{"formula": "a-SiO2 with a surface OH coverage of 4.1 per nm²", "case": "reaction O-H* + Ru(tmm)(CO)3 → O-Ru(CO)3(tmm·H)* (Ru(tmm)(CO)3 = tricarbonyl(trimethylenemethane)ruthenium), 1.45 nm² cell, gas at 10 Pa", "xc": "transition-state theory on r²SCAN+rVV10", "remark": "this method missed its lab check on sticking probabilities; one patch of a glass that a learned potential made; the product can fall back, so it assumes a further step that takes 1 s; the reference surface relaxed to a lower form; the slab has a lower form", "log10 of the net rate per site in s⁻¹, ignoring competing reactions (150 °C)": -3.4, "log10 of the net rate per site in s⁻¹, ignoring competing reactions (250 °C)": -4.6, "log10 of the net rate per site in s⁻¹, ignoring competing reactions (350 °C)": -6.1, "log10 of the net rate per site in s⁻¹, ignoring competing reactions (450 °C)": -7.2}
{"formula": "clean (0001) facet of Ru", "case": "reaction HfCl4 → HfCl3* + Cl* at a full inhibitor layer of 3-hexyne (bound by hexyne → C6H9* + ½ H2; 3.2 per nm²), less one molecule per cell,, 1.57 nm² cell, gas at 10 Pa", "xc": "transition-state theory on rev-vdW-DF2//r²SCAN+rVV10", "remark": "not checked against measurements; from a constrained structure, not a true saddle; the product can fall back, so it assumes a further step that takes 1 s; the top may be a constrained point on the way into the layer; with estimated vibrations", "log10 of the net rate per site in s⁻¹, ignoring competing reactions (150 °C)": -2.1, "log10 of the net rate per site in s⁻¹, ignoring competing reactions (250 °C)": -4.2, "log10 of the net rate per site in s⁻¹, ignoring competing reactions (350 °C)": -5.6}
{"formula": "a-Si3N4 with 4.3 NH2/nm² and 4.3 NH/nm²", "case": "reaction [C5H9O2]* + HfCl4 → Cl* + [C5H9O2]HfCl3 at a full inhibitor layer of pivalic acid (bound by tBuCOOH + NH2* → C5H9O2* + NH3; 3.4 per nm²), less one molecule per cell,, 1.16 nm² cell, gas at 10 Pa", "xc": "transition-state theory on HSE06-D3(BJ)//r²SCAN+rVV10", "remark": "not checked against measurements; an unconfirmed saddle; its edge-sharing tetrahedra may be unusually reactive; one patch of a glass that a learned potential made; the slab has a lower form; with estimated vibrations", "log10 of the net rate per site in s⁻¹, ignoring competing reactions (150 °C)": -10.9, "log10 of the net rate per site in s⁻¹, ignoring competing reactions (250 °C)": -6.9, "log10 of the net rate per site in s⁻¹, ignoring competing reactions (350 °C)": -6.0}